{"formula": "Al4Ni", "sg": "I4/mmm", "case": "neutral Ni vacancy defect (v_Ni), 45-atom cell", "xc": "r2SCAN", "mean outward relaxation of the nearest neighbours around the defect [Å]": -0.027, "maximum host-atom displacement Δr_max [Å]": 0.075}